When an In atom (bonded to 6 O; 3.30 Å from the defect) at interstitial H (charge +1; as a hydroxyl; nearest metals Zn at 2.3 Å, Zn at 2.5 Å, Zn at 2.8 Å, Ga at 3.1 Å and Zn at 3.1 Å) in amorphous In-Ga-Zn oxide (In:Ga:Zn = 3:1:2) is calculated with r²SCAN (remark: not checked against measurements; a learned potential made the glass; without the cell's charged background, about 0.2 eV higher per unit of positive charge; with the core hole its sign may differ), the In 1s XPS binding energy shift (initial-state approximation) referenced to the mean of all In sites in the defect-free film is -0.43 eV and the In 1s binding energy shift in the initial-state approximation, relative to the same atom without the defect is 0.04 eV. We ran r²SCAN on an In atom (with a share of the trapped electrons; neighbours O at 2.12, 2.19, 2.24 and 2.30 Å; nearest metal Zn at 2.99 Å; 5.56 Å from the defect) at interstitial H (charge -1; as a hydroxyl; nearest metals In at 2.4 Å, Ga at 2.5 Å, In at 2.5 Å, In at 2.6 Å and Zn at 2.7 Å) in amorphous In-Ga-Zn oxide (In:Ga:Zn = 4:1:1) (remark: not checked against measurements; a learned potential made the glass; it may ionize in a larger cell; metals trap two of the electrons, and in HSE06 such forms are almost never as stable as charge +1; includes a lasting rearrangement of the glass; without the cell's charged background, about 0.2 eV higher per unit of positive charge; with the core hole its sign may differ) and found that its In 1s XPS binding energy shift (initial-state approximation) referenced to the mean of all In sites in the defect-free film is 0.17 eV and its In 1s binding energy shift in the initial-state approximation, relative to the same atom without the defect is -0.15 eV. When an In atom (bonded to 6 O; 3.72 Å from the defect) at an O vacancy holding one H (charge +1; as H on metal; the missing O was bonded to 3 In and 1 Ga; nearest metals Ga at 2.0 Å, In at 2.1 Å, In at 2.2 Å, In at 2.4 Å and In at 3.6 Å) in amorphous In-Ga oxide (In:Ga = 3:1) is calculated with r²SCAN (remark: not checked against measurements; a learned potential made the glass; without the cell's charged background, about 0.2 eV higher per unit of positive charge; with the core hole its sign may differ), the In 1s XPS binding energy shift (initial-state approximation) referenced to the mean of all In sites in the defect-free film is 0.11 eV and the In 1s binding energy shift in the initial-state approximation, relative to the same atom without the defect is 0.08 eV. We ran r²SCAN on an In atom (bonded to 6 O; 3.27 Å from the defect) at an O vacancy (charge +2; the missing O was bonded to 4 In; nearest metals In at 2.0 Å, In at 2.5 Å, In at 2.9 Å, In at 3.0 Å and Zn at 3.2 Å) in amorphous ternary oxide containing indium and zinc in a mole ratio of 5 to 1 (remark: not checked against measurements; a learned potential made the glass; includes a lasting rearrangement of the glass; without the cell's charged background, about 0.2 eV higher per unit of positive charge; with the core hole its sign may differ) and found that its In 1s XPS binding energy shift (initial-state approximation) referenced to the mean of all In sites in the defect-free film is -0.61 eV and its In 1s binding energy shift in the initial-state approximation, relative to the same atom without the defect is 0.07 eV. When an In atom (bonded to 6 O; 3.25 Å from the defect) at an O vacancy (charge +2; the missing O was bonded to 2 In and 2 Zn; nearest metals Zn at 2.2 Å, Zn at 2.7 Å, In at 2.8 Å, In at 3.0 Å and Zn at 3.1 Å) in amorphous ternary oxide containing indium and zinc in a mole ratio of 1 to 2 is calculated with r²SCAN (remark: not checked against measurements; a learned potential made the glass; without the cell's charged background, about 0.2 eV higher per unit of positive charge; with the core hole its sign may differ), the In 1s XPS binding energy shift (initial-state approximation) referenced to the mean of all In sites in the defect-free film is 0.02 eV and the In 1s binding energy shift in the initial-state approximation, relative to the same atom without the defect is 0.29 eV. When an In atom (bonded to 4 O; to 5 O without the defect; 2.72 Å from the defect) at an O vacancy (charge 0; the missing O was bonded to 2 In and 2 Ga; nearest metals Ga at 1.7 Å, In at 1.9 Å, Ga at 2.6 Å, In at 2.7 Å and Ga at 3.6 Å) in a-In–Ga–Zn–O with cation ratio In:Ga:Zn = 2:3:1 is calculated with r²SCAN (remark: not checked against measurements; a learned potential made the glass; with the core hole its sign may differ), the In 1s XPS binding energy shift (initial-state approximation) referenced to the mean of all In sites in the defect-free film is 0.13 eV and the In 1s binding energy shift in the initial-state approximation, relative to the same atom without the defect is 0.25 eV. When an In atom (neighbours O at 2.08, 2.08, 2.13, 2.19 and 2.23 Å; nearest metal Ga at 3.00 Å; 2.73 Å from the defect) at interstitial H (charge +1; as a hydroxyl; nearest metals Ga at 2.3 Å, Ga at 2.5 Å, In at 2.7 Å, In at 2.8 Å and Ga at 3.3 Å) in amorphous ternary oxide containing indium and gallium in a mole ratio of 1 to 1 is calculated with r²SCAN (remark: not checked against measurements; a learned potential made the glass; includes a lasting rearrangement of the glass; without the cell's charged background, about 0.2 eV higher per unit of positive charge; with the core hole its sign may differ), the In 1s XPS binding energy shift (initial-state approximation) referenced to the mean of all In sites in the defect-free film is 0.50 eV and the In 1s binding energy shift in the initial-state approximation, relative to the same atom without the defect is 0.28 eV. We ran r²SCAN on an In atom (bonded to 5 O; 3.33 Å from the defect) at an O vacancy (charge +2; the missing O was bonded to 3 Ga; nearest metals Ga at 1.9 Å, Ga at 2.1 Å, Ga at 2.4 Å, Ga at 3.1 Å and In at 3.3 Å) in amorphous In-Ga oxide (In:Ga = 1:2) (remark: not checked against measurements; a learned potential made the glass; without the cell's charged background, about 0.2 eV higher per unit of positive charge; with the core hole its sign may differ) and found that its In 1s XPS binding energy shift (initial-state approximation) referenced to the mean of all In sites in the defect-free film is 0.29 eV and its In 1s binding energy shift in the initial-state approximation, relative to the same atom without the defect is 0.20 eV. We ran r²SCAN on an In atom (bonded to 5 O; 3.40 Å from the defect) at interstitial H (charge -1; as a hydroxyl; nearest metals In at 2.5 Å, In at 2.6 Å, In at 2.8 Å, In at 2.8 Å and In at 3.0 Å) in In2O3 with an amorphous structure (remark: not checked against measurements; a learned potential made the glass; it may ionize in a larger cell; metals trap two of the electrons, and in HSE06 such forms are almost never as stable as charge +1; includes a lasting rearrangement of the glass; without the cell's charged background, about 0.2 eV higher per unit of positive charge; with the core hole its sign may differ) and found that its In 1s XPS binding energy shift (initial-state approximation) referenced to the mean of all In sites in the defect-free film is -0.06 eV and its In 1s binding energy shift in the initial-state approximation, relative to the same atom without the defect is 0.15 eV. We ran r²SCAN on an In atom (bonded to 5 O; 2.92 Å from the defect) at interstitial H (charge -1; as a hydroxyl; nearest metals Zn at 2.4 Å, Zn at 2.5 Å, In at 2.7 Å, In at 2.9 Å and In at 3.0 Å) in a-In–Ga–Zn–O with cation ratio In:Ga:Zn = 2:1:2 (remark: not checked against measurements; a learned potential made the glass; it may ionize in a larger cell; metals trap two of the electrons, and in HSE06 such forms are almost never as stable as charge +1; includes a lasting rearrangement of the glass; without the cell's charged background, about 0.2 eV higher per unit of positive charge; with the core hole its sign may differ) and found that its In 1s XPS binding energy shift (initial-state approximation) referenced to the mean of all In sites in the defect-free film is 0.01 eV and its In 1s binding energy shift in the initial-state approximation, relative to the same atom without the defect is -0.09 eV. We ran r²SCAN on an In atom (with a share of the trapped electrons; neighbours O at 2.06, 2.19, 2.30 and 2.64 Å; nearest metal In at 2.73 Å; 1.56 Å from the defect) at an O vacancy with one H 2.2 Å away (charge -1; as H on metal; the missing O was bonded to 1 Ga and 2 Zn; the metals nearest to the vacant site are In at 1.6 Å, In at 1.8 Å, Ga at 2.5 Å, Zn at 2.6 Å and Zn at 3.2 Å) in a-In–Ga–Zn–O with cation ratio In:Ga:Zn = 2:1:3 (remark: not checked against measurements; a learned potential made the glass; the structure isn't a minimum in HSE06; metals trap two of the electrons, and in HSE06 such forms are almost never as stable as charge +1; includes a lasting rearrangement of the glass; without the cell's charged background, about 0.2 eV higher per unit of positive charge; with the core hole its sign may differ) and found that its In 1s XPS binding energy shift (initial-state approximation) referenced to the mean of all In sites in the defect-free film is 0.43 eV and its In 1s binding energy shift in the initial-state approximation, relative to the same atom without the defect is 0.12 eV. We ran r²SCAN on an In atom (with a share of the trapped electrons; neighbours O at 2.13, 2.13 and 2.18 Å; nearest metal Zn at 3.04 Å; 1.7 Å from the defect) at an O vacancy (charge 0; the missing O was bonded to 2 In, 1 Ga and 1 Zn; nearest metals In at 1.7 Å, Ga at 1.8 Å, Zn at 2.2 Å, In at 2.4 Å and In at 3.4 Å) in a-In–Ga–Zn–O with cation ratio In:Ga:Zn = 3:2:1 (remark: not checked against measurements; a learned potential made the glass; with the core hole its sign may differ) and found that its In 1s XPS binding energy shift (initial-state approximation) referenced to the mean of all In sites in the defect-free film is 0.44 eV and its In 1s binding energy shift in the initial-state approximation, relative to the same atom without the defect is 0.45 eV.